DFT results

At the r²SCAN level, monoclinic IrRh₄Ni (C2/c, no. 15) shows a net magnetic moment μ of 0.4 μ_B/atom. At the r²SCAN level, cubic AlMg₆O₈ (Fm3̄m, no. 225) shows a net magnetic moment μ of 0.1 μ_B/atom. At the r²SCAN level, Rb2CuCl4·2H2O (P42/mnm) shows a net magnetic moment μ of 0.1 μ_B/atom. At the r2SCAN+U level, monoclinic CrPO₂ (P2/c, no. 13) shows a net magnetic moment μ of 0.0 μ_B/atom. According to r²SCAN, rhombohedral Zn₇Zr₂ (R3̄m, no. 166) has a net magnetic moment μ of 0.0 μ_B/atom. According to r²SCAN, PbGaPuO5 (C2/c) has a net magnetic moment μ of 0.4 μ_B/atom. At the r²SCAN level, rhombohedral Gd₂S₃O₁₂ (R3̄c, no. 167) shows a net magnetic moment μ of 0.8 μ_B/atom. At the r2SCAN+U+rVV10 level, monoclinic MnTl₄I₇ (P2₁/m, no. 11) shows a net magnetic moment μ of 0.4 μ_B/atom. At the r²SCAN level, CeCu6O8I (Fm-3m) shows a net magnetic moment μ of 0.1 μ_B/atom. At the r²SCAN level, LiOsF6 (R-3) shows a net magnetic moment μ of 0.0 μ_B/atom. According to r²SCAN, Zr2Ir9Zn (P4/mmm) has a net magnetic moment μ of 0.0 μ_B/atom. According to r2SCAN+rVV10, triclinic C₁₀H₁₂CoNO₇P (P1̄, no. 2) has a net magnetic moment μ of 0.0 μ_B/atom.